Computed values

1. rhombohedral CaHgBr2 (space group R-3m), (11-20) surface plane, film 10.4 angstroms in thickness: optB88-vdW (remark: doubtful: it includes the strain energy of another functional's geometry) surface formation energy 0.25 J m⁻²
2. tetragonal Pt9Sn2Sb (space group P4/mmm), Fe on the Pt site (site 2 of 4), 1/18 substitution: r²SCAN average DOS within approximately ±0.4 eV of the Fermi level 0.493 states/eV per atom, spin polarization P close to the Fermi level -8.25 %, total magnetization of the cell 2.63 Bohr magnetons, largest atomic spin magnetic moment 3.109 Bohr magnetons
3. tetragonal Y2MnNi3Ga4 (space group P-4m2), neutral missing Ni atom (5-fold site), relative to the pure elements, supercell of 30 atoms: r2SCAN+rVV10 (remark: doubtful: it includes the strain energy of another functional's geometry) E_f 0.96 eV
4. Ba3Sr3SnPb2Ge3 (space group C2): GGA-PBEsol ΔE_f -0.63 eV atom⁻¹
5. monoclinic AlAsSe3 (space group C2/m), neutral Al-on-As antisite, relative to the pure elements, supercell of 30 atoms: SevenNet-0+D3(BJ) (machine-learned potential) E_f -1.09 eV
6. tetragonal Ba2InO3Br (space group P4/nmm), (1 0 0) surface plane, film 10.6 angstroms in thickness: TASK EA 1.88 eV
7. cubic TaRu2Fe (space group Fm-3m): DFT-LDA average DOS within approximately ±0.2 eV of the Fermi level 0.711 states/eV per atom, Fermi-surface average of v_F 3.143 10⁵ m/s, spin polarization P close to the Fermi level -16.67 %, largest atomic spin magnetic moment 3.066 Bohr magnetons
8. cubic K3CrH6 (space group Fm-3m), neutral native Cr interstitial, 40-atom host supercell: r2SCAN+rVV10 total magnetization of the cell 18 Bohr magnetons, largest atomic spin magnetic moment 4.045 Bohr magnetons
9. monoclinic Ca3Ni6Cu2Al (space group C2/m), neutral missing Ca atom (16-fold site), relative to the pure elements, supercell of 36 atoms: GGA-PBEsol E_f 2.26 eV
10. RbCdIrCl6 (space group P312), (11-20) surface, 13.0 Å film: DFT-LDA IP 6.24 eV
11. hexagonal CdSe: r2SCANh computed largest energy gap near the Fermi level 1.674 eV, computed occupied-unoccupied gap 1.674 eV; vs measured: band gap = 1.75 eV (wurtzite, 300 K)
12. orthorhombic Ag2Cu3Al8 (space group Cmmm), neutral missing Al atom (10-fold site), 26-atom host supercell: HSE average DOS within approximately ±0.4 eV of the Fermi level 0.226 states/eV per atom